Computed values

Q: What does r2SCAN+rVV10 give for a loss peak (mostly the O-H stretch of weakly hydrogen-bonded OH bonded to Si; the higher in wavenumber of 2 such) in the infrared difference spectrum (after less before, reacting groups only, field normal to the surface, 20 cm-1 line width) of the step O-H* + BCl3 → O-BCl2* + HCl on OH-terminated α-cristobalite SiO2(101) with 4.9 single Si-OH groups per nm² (1.6 nm² surface cell) (remark: not checked against measurements; the product may have lower forms)?
A: The infrared (IR) absorption intensity lost per simulation cell, as for one line of the same height is 8.7 km/mol.